Computed values

hybrid DFT (HSE06) gives Rb8Ge4Sb4O3S13I4 in P1, No. 1 a theoretical bandgap of 2.9 eV.
HSE06, on the structure from r2SCAN gives NiTi2O5 in C2/c, No. 15 an optical permittivity ε_opt of 5.30.
r2SCAN+U gives La8Cu7O19 in P-1, No. 2 a V/N of 13 A^3/atom.
r2SCAN, for the best-conducting or the mean polarisation gives BiTiWO6 in R3, No. 146 an energy ħω_pl of the lowest plasma resonance (highest-conductivity or mean polarisation) of 1.57 eV.
r2SCAN+U predicts that Mg19CoO20 in P4/mmm, No. 123 has a net spin moment of 0.0 μ_B/atom.
DFT (r2SCAN) gives RaSiO3 in P63/mmc, No. 194 (temperature: 300) a lattice thermal conductivity along [001] at room temperature obtained by solving the BTE with r2SCAN force constants of 46.36 W/m·K.
r2SCANh predicts that perovskite bismuth indate in Pna21, No. 33 has a theoretical bandgap of 4.2 eV.
DFT (r2SCAN) gives ZrTi2Mo in Fm-3m, No. 225 a formation energy of 0.1 eV atom⁻¹.
hybrid DFT (HSE06) predicts that K2NaSb in F-43m, No. 216 has a theoretical direct gap Eg^dir of 1.44 eV.
DFT (r2SCAN) gives HfRuP in P4/nmm, No. 129 a V/N of 15 A^3/atom.
DD-r2SCANH with spin-orbit coupling gives LiGaSiSe4 in I-4, No. 82 an Eg^dir − Eg (DD-r2SCANH) of 0.00 eV.
hybrid DFT (HSE06) gives TlTaO3F2 in Cc, No. 9 a theoretical bandgap of 2.9 eV.
DFT (r2SCAN) predicts that the (10-14) face of Mo2CH in R-3m, No. 166 has a surface energy of 2.1 J/m^2.
DFT (r2SCAN) gives NdLuSc2O6 in Pmn21, No. 31 a V/N of 12 A^3/atom.
DFT (r2SCAN) gives MnCoSi4 in I41/acd a theoretical direct gap Eg^dir of 0.91 eV.
HSE06, on the structure from r2SCAN+U predicts that Ba3SrNiO5 in P4/nmm, No. 129 has an optical permittivity ε_opt of 3.79.
DFT (r2SCAN) gives the (10-12) face of La2NiP2 in P63/mmc, No. 194 (no spin) a work function φ of 2.4 eV.
DFT (r2SCAN) gives RbPd2P2 in P4/mmm a spin polarization of the current (negative for minority spin) of 0.00 %, a ħω_p (minimum over directions) of 1.16 eV, a largest principal plasma frequency of 4.75 eV, a resistivity × mean free path (ρλ) of 19.1 10⁻¹⁶ Ω m², a product of bulk resistivity and mean free path along the most favourable axis of 13.2 10⁻¹⁶ Ω m² and a ρ0λ along the worst transport axis of 210.7 10⁻¹⁶ Ω m².
hybrid DFT (HSE06) predicts that Ge(TeO3)2 in P21/c, No. 14 has a theoretical direct gap Eg^dir of 5.39 eV.
r2SCAN+rVV10 predicts that the (101) face of nitrosyl fluoroborate ((NO)(BF4)) in Pnma, No. 62 has a surface energy of 0.3 J/m^2.
r2SCAN+U gives V2O3 in Ibca a theoretical Kane energy at the minimum direct band gap of 0.00 eV, a theoretical energy of the absorption threshold above the fundamental gap of 0.29 eV, a double refraction for 589 nm light of 0.133 and a n at 589 nm of 2.37.
DFT (r2SCAN) gives Fe5Ge6Te6 in P-3m1, No. 164 a formation energy of 0.0 eV atom⁻¹.
r2SCAN+U predicts that IrV7O16 in Cmmm, No. 65 has a net spin moment of 0.3 μ_B/atom.
hybrid DFT (HSE06) predicts that Zn2Be3Si5N10 in Pna21, No. 33 has a V/N of 9 A^3/atom.
G0W0@r2SCAN gives ZrPd2 in I4/mmm, No. 139 a τe at 2 eV (G₀W₀) of 8.8 fs, an inelastic mean free path (IMFP) of 2 eV electrons from G₀W₀ of 2.9 nm, an inelastic mean free path (IMFP) of 5 eV electrons from G₀W₀ of 0.9 nm, a hot-hole lifetime at 2 eV (G0W0) of 7.0 fs and a G0W0 hole inelastic mean free path at 2 eV of 1.8 nm.
r2SCAN's bands fitted to HSE06's (with spin-orbit coupling) predicts that TlBiS4 in Ibca (temperature: 900, bands: hse06, carriers: electrons, doping: 19) has an electronic band gap used (HSE06 hybrid functional, spin-orbit effects included) of 0.51 eV.
DFT (r2SCAN) predicts that Be4Te3Se in P-43m, No. 215 (temperature: 300) has a lattice thermal conductivity along [001] at room temperature obtained by solving the BTE with r2SCAN force constants of 40.32 W/m·K.
hybrid DFT (HSE06) gives AuSbSe in Pca21, No. 29 a minimum vertical separation between the two lowest conduction bands near the CBM (HSE06, up to 5 eV) of 0.36 eV and a mean conduction-band effective mass parallel to the layers from HSE06 of 0.26 m0.
r2SCANh predicts that Ga2SeS2 in Imm2, No. 44 has a V/N of 23 A^3/atom.
DFT (r2SCAN) predicts that ZrTiN2 in R-3m, No. 166 has a formation energy of -1.9 eV atom⁻¹.
DFT (r2SCAN) gives the (121) face of LaZnO2F in Pnma, No. 62 an ionization potential (IP) of 5.2 eV.
DFT (r2SCAN) gives LiNi2Al in I4/mmm, No. 139 a theoretical bandgap of 0.0 eV.